A Ga atom (bonded to 4 O; to 5 O without the defect; 3.76 Å from the defect) at an O vacancy holding two H (charge 0; as two H on metals; the missing O was bonded to 3 Ga; nearest metals Ga at 1.7 Å, Ga at 1.9 Å, Ga at 2.0 Å, Ga at 3.2 Å and Zn at 3.2 Å) in amorphous ternary oxide containing gallium and zinc in a mole ratio of 5 to 1 was studied in r2SCAN (remark: such values missed their lab check; a learned potential made the glass; includes a lasting rearrangement of the glass), where its C_Q(⁷¹Ga) equals 13.1 MHz and its electric field gradient asymmetry parameter equals 0.74. the reaction WF6* + Zn* → WF5* + ZnF* on the W(110) surface was studied in harmonic transition-state theory on optB88-vdW//rev-vdW-DF2 (remark: the same calculation in rev-vdW-DF2 missed its lab check on barriers; only an estimate, as no saddle converged; further bonds break past the saddle), where its 300 °C reverse rate constant per site at unit coverages, log10(k/s⁻¹) equals -2.7. Within harmonic transition-state theory on optB88-vdW//rev-vdW-DF2, the reaction CH3OH* → CH2OH* + H* on Ru(0001) precovered with 5.9 O per nm² (1.02 nm² cell) (remark: the same calculation in rev-vdW-DF2 missed its lab check on clean surfaces' barriers; the barrier may be too high, as the path starts above the reactants' lowest state) is found to have a 200 °C forward rate constant, log10(k/s⁻¹) of 1.3, a 300 °C forward rate constant, log10(k/s⁻¹) of 3.2, a 400 °C forward rate constant, log10(k/s⁻¹) of 4.5 and a 300 °C reverse rate constant per site at unit coverages, log10(k/s⁻¹) of 8.3. The band of the antisymmetric Mo-Cl stretch of Cl bonded to Mo (one mode per cell) at the reacting site after the step O-MoCl4* + AlEt3 → O-MoEtCl3* + AlEt2Cl (earlier: MoCl5 binds at O-H and loses Cl as HCl) on α-cristobalite SiO2(101) slab bearing 4.9 single silanols (≡Si-OH) per square nanometer of surface (computational cell 1.6 nm² in area) was studied in PBEsol (remark: such values missed their lab check in r2SCAN+rVV10; another conformer than in r2SCAN+rVV10; the product may have lower forms; less sure, as it couples to atoms that were held), where its harmonic vibrational frequency equals 379 1/cm. Within HSE06, substitutional C paired with substitutional Bi (C_Si–Bi_Si) in silicon-I (lowest-energy configuration for each charge state) is found to have an E_f(strained) − E_f(unstrained) for q = -1 at EF = E_VBM, hydrostatic ΔV/V0 = -1.5% of -66 meV, an E_f(strained) − E_f(unstrained) for q = -1 at EF = E_VBM, hydrostatic ΔV/V0 = +1.5% of 59 meV, a strain-induced change in formation energy of the defect in charge state -1 with the Fermi level at the valence band maximum, most favourable orientation, (001) biaxial strain of -2% of -248 meV, an E_form(ε = -1%) − E_form(ε = 0), uniaxial σ ∥ [110], q = -1, EF = EV, lowest-energy orientation of -165 meV and an E_form(ε = +1%) − E_form(ε = 0), uniaxial σ ∥ [110], q = -1, EF = EV, lowest-energy orientation of -88 meV. zinc blende ZnO with Li on 4.17% of the cation sites and Sc on 4.17% of the cation sites (stress-free, one quasi-random Zn44Li2Sc2O48 cell) was studied in HSE06 on r²SCAN+rVV10 geometries (remark: not checked against measurements), where its VBO vs. wurtzite phase, anion-site alignment equals 0.10 eV and its ΔEc relative to wurtzite (anion-aligned) equals -0.15 eV. the vapor-phase conversion of ReF6 and BH3 into ReHF5 and BH2F by exchange of ligands was studied in PBE0-D3(BJ)//ωB97X-D3(BJ) (remark: not checked against measurements; strong spin-orbit coupling is left out), where its enthalpy change from reactants to products at 298 K equals -64.1 kJ mol⁻¹. Within DD-r²SCAN, Cu at an interstitial site paired with an Al atom occupying a Hf lattice site (Cu_i–Al_Hf) in baddeleyite-type hafnium oxide (lowest-energy configuration for each charge state) (remark: not checked against measurements) is found to have a defect relaxation volume in charge state +1 at EF = E_VBM of 0.3 Å^3 and a relaxation volume for q = +1, EF at the CBM of 1.6 Å^3. Within HSE06 (relaxed in HSE06), a V_O filled by one H in amorphous In-W-O, In:W = 14:1 (electron chemical potential at the CBM, 9 sampled sites that can bind excess electrons) (remark: a learned potential made the glass; not checked against measurements; single trapped electrons weren't searched, and may be lower in hybrids) is found to have a percentage of sites with q = +1 as the lowest-energy charge state of 100 %. Within HSE06, substitutional Na (Na_C) in cubic carbon in Fd-3m, #227 (charge 0, spin 3/2, about Td symmetry, nucleus: Na with 12 C at 1.90 to 2.57 Å, part of the defect, 1.9 Å from the atom with the most spin) is found to have a ²³Na quadrupolar coupling constant CQ of 0.00 MHz, an atomic spin population (Voronoi partitioning) of 0.155 electrons, a PAW-sphere s spin population of the atom of -0.015 electrons and a PAW-sphere p spin population of the atom of 0.127 electrons. Within r²SCAN on r²SCAN+rVV10 geometries, a C atom (in C4F3; bonded to 2 C and F) of reacted hexafluorobutadiene (split into 3 × F (on La) and C4F3 (on La and O)) on pristine hexagonal La2O3(0001) (θ = 0.83 nm⁻²) (remark: other products may be lower) is found to have a net Bader charge of the carbon atom in the ground state of 0.49 e. the reaction C2H5* + O* → C2H4* + OH* on Ir(100) was studied in optB88-vdW//rev-vdW-DF2 (remark: not checked against measurements), where its reaction energy E_rxn, non-interacting separate adsorbates equals -0.55 eV. A Hf atom (bonded to 3 N and C, and to 3 N of the surface) of intact adsorbed HfCp(NMe2)3 on bare (0001) β-Si3N4 (θ = 0.67 nm⁻²) was studied in PBEsol ΔSCF on r²SCAN+rVV10 geometries (remark: its lab check passed, but had no case like this; the surface is metastable, as it has a lower form; partly dissociated, with a bond stretched by over 18%; its calibration, in a metal, may not carry over; at best metastable, as a reacted form is lower; less sure, as electrons probably drifted into a level that the hole pulls down; less sure for a transition metal in a compound), where its BE(Hf 4f7/2) relative to E_vac of the surface prior to adsorption (single-line experimental calibration) equals 21.86 eV. Within RPBE//rev-vdW-DF2, the conversion of adsorbed Hf(NH)I4 and adsorbed hydrogen into adsorbed Hf(NH)I3 and adsorbed HI on Hf/N-terminated HfN(100) (remark: a much lower path may exist; the path's real top is probably higher; only an estimate, as no saddle converged; a reactant or product has no intact minimum) is found to have an energy barrier measured from the isolated adsorbed reactants of 2.23 eV. the gas-phase protolysis W(NH2)2Cl4 + NH3 → W(NH2)3Cl3 + HCl was studied in ωB97X-D3(BJ), where its length of the reacting W–Cl bond in the first reactant equals 2.31 Å, its MBO(W–Cl) for the reacting bond in the first reactant equals 1.06, its Hirshfeld partial charge on the W atom of the first reactant equals 0.60 e, its d(H–N) of the reacting bond in the second reactant equals 1.01 Å and its Mayer bond order in reactant 2 of the H–N bond involved in the reaction equals 1.00. Within r²SCAN with a full core hole, an O atom (neighbours Ga at 1.86 Å (which has 5 O), Ga at 1.88 Å (4 O), Ga at 2.01 Å (4 O); 2.1 Å from the defect) at an O vacancy (charge +2; the missing O was bonded to 3 Ga; nearest metals Ga at 1.9 Å, Ga at 2.2 Å, Ga at 2.9 Å, Ga at 3.0 Å and Ga at 3.2 Å) in a-Ga2O3 (remark: such values missed their lab check; a learned potential made the glass; includes a lasting rearrangement of the glass) is found to have a defect-induced shift of the same atom's O K-edge onset of 0.25 eV and an O K-edge absorption centroid shift relative to the same atom without the defect of -0.13 eV. A neutral Al atom on C's site in H/diamond(001)-(2×1) (slab model with a 1.01 nm² lateral cell) was studied in rev-vdW-DF2//r²SCAN+rVV10 (remark: r2SCAN+rVV10 missed its lab check; includes a rearrangement of the surface), where its energy of the atom in the outermost layer relative to the ninth layer equals -5.30 eV and its ΔE(9→3) under a dimer row, negative when favorable equals -0.70 eV. Within rev-vdW-DF2 on r²SCAN+rVV10 geometries, one N2 molecule in amorphous GeSe2 (at one cell's bottleneck, centred 2.4 Å from the nearest atom of the undisturbed glass, closest contact N to Se 2.90 Å) (remark: not checked against measurements; a learned potential made the glass; the top is approximate, as no saddle converged) is found to have an activation energy for permeation, from the gas phase to the top of the easiest path through the glass of 0.83 eV. Fe at an interstitial site (Fe_i) in zinc-blende gallium arsenide in F-43m, #216 (q = +2, S = 2, approx. C3v) was studied in r²SCAN on HSE06 geometries, where its integrated spin density summed over all As sites equals 0.65 electrons, its integrated spin density summed over all Fe sites equals 3.20 electrons and its integrated spin density summed over all Ga sites equals 0.15 electrons. a near-interface Ge dangling bond backed by three Ge, GeO2 on Ge(001) (0.9 Å into the Ge from interface 1, total charge 0, reaction: Ge• + H2O → Ge-OH + H) was studied in r2SCAN (remark: one path at one site in one model; the bonds that change differ from those named; the released atom ends up bonded, not free; may include a change elsewhere in the stack; only H's modes are counted; not checked against measurements), where its zero-point energy of the transition state minus that of the reactant state, with hydrogen equals -0.219 eV, its ZPE(TS) − ZPE(initial state), D isotope equals -0.155 eV, its ZPE correction to the reverse activation energy (H) equals -0.114 eV, its zero-point contribution to the barrier of the back reaction with deuterium equals -0.080 eV, its ZPE(final state) − ZPE(initial state), H isotope equals -0.106 eV and its reaction ZPE change, products minus reactants, with D equals -0.075 eV. the AlI3* + CuCl* → AlClI3* + Cu* reaction on the θ phase of CuAl2, (101) surface, Al/Cu-terminated was studied in rev-vdW-DF2 (remark: this method missed its lab check; the path's real top is probably higher; only an estimate, as no saddle converged; further bonds break past the saddle; the top lies below the separated reactants or products), where its energy barrier measured from the isolated adsorbed reactants equals 0.40 eV. Within PBEsol, one adsorbed Ag atom on a (110)-oriented Ta substrate compressed by 1.5% along both in-plane directions (remark: the same calculation in r2SCAN+rVV10 missed its lab check on metal adatoms) is found to have an adsorption energy referenced to the isolated gas-phase atom (negative if bound) of -3.360 eV. An O atom (neighbours Zn at 1.98 Å (which has 5 O), In at 2.07 Å (6 O), In at 2.15 Å (7 O), In at 2.28 Å (6 O)) in a-In–Ga–Zn–O with cation ratio In:Ga:Zn = 2:1:1 (sample 8, generated by quenching, no defect introduced, smeared by 1 eV, energy axis anchored to the peak position measured for ZnO) was studied in LAK with a full core hole on r²SCAN geometries (remark: such values missed their lab check; a learned potential made the glass), where its oxygen K-edge XAS onset (0.25 Mb cross-section threshold) equals 532.03 eV, its centroid energy of the O K-edge absorption spectrum between 528 and 548 eV equals 538.49 eV, its E_peak (O K-edge XAS, peak 1 of 2) equals 533.9 eV and its hν at the 2nd of 2 O K-edge absorption maxima equals 538.4 eV. Within r2SCAN, an H atom (of a hydroxyl; nearest O at 1.002 and 1.60 Å; its O has Zn at 1.98 Å (which has 3 O), Zn at 2.02 Å (4 O), Zn at 2.34 Å (6 O)) at interstitial H (charge -1; as a hydroxyl; nearest metals Zn at 2.4 Å, Zn at 2.5 Å, Zn at 2.7 Å, Zn at 2.8 Å and Zn at 2.8 Å) in amorphous ternary oxide containing indium and zinc in a mole ratio of 1 to 5 (remark: such values missed their lab check, which had only other elements; a learned potential made the glass; it may ionize in a larger cell; metals trap two of the electrons, and in HSE06 such forms are almost never as stable as charge +1) is found to have a C_Q(²H) of 0.189 MHz and an electric field gradient asymmetry parameter of 0.07.